Simulation summary

PET-OMat-S+D3(BJ) (machine-learned potential) gives Mg2HgZn2Se5 (space group R3m) a B0 of 53 GPa.